Compound, Symmetry, System, Functional, Remark, Result
Ga2NP, "R3m, rhombohedral", "oxygen-for-nitrogen substitution (O_N), 1 out of 7", DFT (LDA), -, D(E) averaged from about 0.4 eV below to about 0.4 eV above E_F 0.106 states/eV per atom
Si4CGe3, Amm2, "P substituting for Ge (site 2 of 2), 1 in 12", DFT-PBEsol, -, D(E) averaged from about 0.4 eV below to about 0.4 eV above E_F 0.142 states/eV per atom
fluorite-type Al2Pt, "Fm-3m, cubic", "lead-for-aluminum substitution (Pb_Al), 1 out of 16", DFT-PBEsol, -, D(E) averaged from about 0.4 eV below to about 0.4 eV above E_F 0.387 states/eV per atom
N2NbV, "P-6m2, hexagonal", "tantalum-for-niobium substitution (Ta_Nb), 11.1% Ta-doped", DFT-PBEsol, -, D(E) averaged from about 0.4 eV below to about 0.4 eV above E_F 0.216 states/eV per atom
Ti3Mo3Al2C4, P3m1, -, DFT (r2SCAN), -, D(E) averaged from about 0.4 eV below to about 0.4 eV above E_F 0.406 states/eV per atom
O4TaW, "Cmmm, orthorhombic", -, DFT (r2SCAN), -, D(E) averaged from about 0.4 eV below to about 0.4 eV above E_F 0.406 states/eV per atom
S4TaZr, "P2/m, monoclinic", "neutral vacant sulfur site (Va_S) (next to 1 Ta and 2 Zr), cell size N_atoms = 24", r²SCAN+D3(BJ), -, D(E) averaged from about 0.4 eV below to about 0.4 eV above E_F 0.413 states/eV per atom
MoNbSi6W, "Fmm2, orthorhombic", "neutral vacant silicon site (Va_Si) (next to 1 Mo, 1 Nb, 5 Si and 3 W), cell size N_atoms = 27", rev-vdW-DF2, -, D(E) averaged from about 0.4 eV below to about 0.4 eV above E_F 0.383 states/eV per atom
C3GeSi4, "P-43m, cubic", "neutral native silicon interstitial (Si_i), cell size N_atoms = 64", DFT (r2SCAN), -, D(E) averaged from about 0.4 eV below to about 0.4 eV above E_F 0.050 states/eV per atom
Cl8CoLi6, "I4/mmm, tetragonal", "nickel-for-lithium substitution (Ni_Li), 1 out of 12", DFT-PBE, doubtful, D(E) averaged from about 0.4 eV below to about 0.4 eV above E_F 0.323 states/eV per atom; electron spin polarization in an energy window around E_F -99.98 %
NbWAl10, P312, "neutral Al vacancy (site 3 of 5), 36-atom cell", SCAN, doubtful, D(E) averaged from about 0.4 eV below to about 0.4 eV above E_F 0.305 states/eV per atom
Co3Nb3Ni5, "Cm, monoclinic", -, DFT-PBEsol, -, D(E) averaged from about 0.4 eV below to about 0.4 eV above E_F 0.982 states/eV per atom; maximum spin magnetic moment on a single atom 0.001 μ_B
lautite (CuAsS), Pnma, "Si substituting for As, 1 in 8", DFT-PBEsol, -, D(E) averaged from about 0.4 eV below to about 0.4 eV above E_F 0.189 states/eV per atom
FePd, "R-3m, rhombohedral", "manganese-for-iron substitution (Mn_Fe), 25% Mn-doped", WC, -, D(E) averaged from about 0.4 eV below to about 0.4 eV above E_F 1.008 states/eV per atom; electron spin polarization in an energy window around E_F -61.16 %; net spin magnetic moment per cell 13.64 μ_B; maximum spin magnetic moment on a single atom 3.624 μ_B
aurostibite (AuSb2), -, "platinum-for-gold substitution (Pt_Au), 1 out of 8", DFT (r2SCAN), -, D(E) averaged from about 0.4 eV below to about 0.4 eV above E_F 0.395 states/eV per atom
AlGaTi2, "Pmmm, orthorhombic", "cadmium-for-aluminum substitution (Cd_Al), 25% Cd-doped", DFT-PBEsol, -, D(E) averaged from about 0.4 eV below to about 0.4 eV above E_F 0.840 states/eV per atom
HfN4Zr3, "Cmmm, orthorhombic", "phosphorus-for-nitrogen substitution (P_N) (next to 2 Hf and 4 Zr), 6.25% P-doped", DFT-PBEsol, -, D(E) averaged from about 0.4 eV below to about 0.4 eV above E_F 0.320 states/eV per atom
SSeTa, "P3m1, trigonal", "phosphorus-for-selenium substitution (P_Se) (site 4 of 4), 1 out of 12", PBE+D3(BJ), doubtful, D(E) averaged from about 0.4 eV below to about 0.4 eV above E_F 0.647 states/eV per atom
ZrPtSe3Te, P3m1, "Bi substituting for Te, 1 in 4", rev-vdW-DF2, -, D(E) averaged from about 0.4 eV below to about 0.4 eV above E_F 0.373 states/eV per atom
Sn6C5Ge, P3m1, "N substituting for C (site 2 of 5), 20% N", DFT (r2SCAN), "doubtful: the average over energy may be far from the value at the Fermi level itself, and can even change the other way", D(E) averaged from about 0.4 eV below to about 0.4 eV above E_F 0.264 states/eV per atom
SiSn, "Cm, monoclinic", "bismuth-for-silicon substitution (Bi_Si) (site 3 of 5), 1 out of 15", DFT (r2SCAN), -, D(E) averaged from about 0.4 eV below to about 0.4 eV above E_F 0.174 states/eV per atom
Hf2Zr3NbN6, P2/m, -, DFT-PBE, -, D(E) averaged from about 0.4 eV below to about 0.4 eV above E_F 0.321 states/eV per atom
S4VW, "P-6m2, hexagonal", "phosphorus-for-sulfur substitution (P_S) (next to 3 V), 25% P-doped", DFT (r2SCAN), -, D(E) averaged from about 0.4 eV below to about 0.4 eV above E_F 0.335 states/eV per atom; electron spin polarization in an energy window around E_F 14.81 %; net spin magnetic moment per cell 1.327 μ_B; maximum spin magnetic moment on a single atom 1.133 μ_B
Al6TaTi, "P4/mmm, tetragonal", "neutral vacant titanium site (Va_Ti), cell size N_atoms = 32", TPSS, -, D(E) averaged from about 0.4 eV below to about 0.4 eV above E_F 0.310 states/eV per atom
Al6CoPt3, "P3m1, trigonal", "neutral cobalt-on-aluminum antisite (Co_Al) (site 4 of 6), cell size N_atoms = 30", DFT-PBEsol, -, D(E) averaged from about 0.4 eV below to about 0.4 eV above E_F 0.457 states/eV per atom; electron spin polarization in an energy window around E_F -16.40 %; net spin magnetic moment per cell 1.948 μ_B; maximum spin magnetic moment on a single atom 1.695 μ_B
Re2S3Se, P3m1, -, DFT-PBE, -, D(E) averaged from about 0.4 eV below to about 0.4 eV above E_F 0.730 states/eV per atom
LaYAl6, P-6m2, "neutral La vacancy, 48-atom cell", DFT-PBEsol, -, D(E) averaged from about 0.4 eV below to about 0.4 eV above E_F 0.399 states/eV per atom
TiZrCN, R3m, "Sn substituting for Ti, 14.3% Sn", DFT (LDA), -, D(E) averaged from about 0.4 eV below to about 0.4 eV above E_F 0.283 states/eV per atom
MoTe4Ti, "P-6m2, hexagonal", "vanadium-for-molybdenum substitution, 1 out of 4", DFT-PBEsol, -, D(E) averaged from about 0.4 eV below to about 0.4 eV above E_F 0.562 states/eV per atom
Se8TaW3, "Pmm2, orthorhombic", -, GFN1-xTB (tight binding), -, D(E) averaged from about 0.4 eV below to about 0.4 eV above E_F 0.290 states/eV per atom
CHfNW, "P3m1, trigonal", "neutral carbon-on-nitrogen antisite (C_N), cell size N_atoms = 36", RPBE, -, D(E) averaged from about 0.4 eV below to about 0.4 eV above E_F 0.395 states/eV per atom
HfN2Sc, "P4/mmm, tetragonal", -, DFT (r2SCAN), -, D(E) averaged from about 0.4 eV below to about 0.4 eV above E_F 0.199 states/eV per atom; largest normal-mode wavenumber at the simulation cell's Brillouin-zone center 517.7 cm⁻¹; formation energy referenced to the Fm-3m phases of HfN and ScN -86.99 meV atom⁻¹